Calculated properties

[PBEsol on rescaled r2SCAN geometries] Ru (P6₃/mmc), decohesion at a (0001) layer of iron atoms substituting for ruthenium, 3.95 Fe atoms/nm² (1 per 4 primitive surface cells), charge-neutral supercell, cleaved between atomic layers 2.13 Å apart (remark: not checked against measurements; may be of another magnetic state): change in work of separation per Fe solute atom vs. the undoped crystal, without surface relaxation = -0.24 eV, peak cohesive stress in unrelaxed cleavage, approximated by the stress at r2SCAN's peak-stress opening = 40.9 GPa, relative change in peak traction compared with the pure crystal, estimated at the r2SCAN peak opening = -2.9 %